First-principles data

[MACE-MPA-0 (machine-learned potential)] W₃Mo₄ intermetallic [C2/m, no. 12], (110) facet, 8.6 Å film: E_surf = 3.19 J m-2
[HSE06 hybrid DFT] SrMg₂O₃ (strontium magnesium oxide) [Immm, no. 71], (100) facet, 5.0 Å film: valence band maximum below the vacuum level = 4.92 eV